First-principles data

1. Np2TaRh9 (P-3m1): SOGGA (remark: doubtful: the cell isn't fully relaxed) energy of formation -0.38 eV/atom
2. ScTi3In3 (P63/m): MS0 (remark: doubtful: it includes the strain energy of another functional's geometry) energy of formation -0.27 eV/atom
3. TaV5W6 (Immm): r²SCAN+SOC (remark: doubtful: it includes the strain energy of another functional's geometry) energy of formation -0.05 eV/atom
4. CaCu4As2 (P42/mnm): MS0 (remark: doubtful: it includes the strain energy of another functional's geometry) energy of formation -0.39 eV/atom
5. Ni2GeS4 (Fd-3m): DFT (r2SCAN) energy of formation -0.34 eV/atom
6. AgCu4Zn5 (P4/mmm): optB88-vdW (remark: doubtful: it includes the strain energy of another functional's geometry) energy of formation -0.09 eV/atom
7. In5Ga2N7 (I-4m2): hybrid DFT (HSE06) energy of formation -0.06 eV/atom
8. CoRh3Sb8 (P1): PET-OMat-S (machine-learned potential) energy of formation -0.36 eV/atom
9. SrMg5Se6 (C2/m): PET-OMAD-S+D3(BJ) (machine-learned potential) energy of formation -1.41 eV/atom
10. ordered Ge0.375Sn0.375Si0.25 (Cm): DFT (r2SCAN) energy of formation 0.07 eV/atom
11. Cs3RbOBr2 (Immm): DFT (PBEsol) energy of formation -1.53 eV/atom
12. MnAu8Cu2 (C2/m): DFT (PBEsol) energy of formation -0.03 eV/atom
13. Zr4Cr2Ti5Mn (Amm2): DFT (PBEsol) energy of formation 0.02 eV/atom
14. Sn3Ge2Si (I-4m2): PBEsol+D3 (remark: doubtful: it includes the strain energy of another functional's geometry) energy of formation 0.07 eV/atom
15. AgBC4P4 (P-43m): PBEsol+D3(BJ) (remark: doubtful: it includes the strain energy of another functional's geometry) energy of formation 1.26 eV/atom
16. Ba3La6Co2Cu (P-31m): DFT (PBEsol) energy of formation 0.00 eV/atom